Task: estimate the DFT-HSE06 result for Zn2In2O5 in #160.
Answer: volume 12.9 Å³ per atom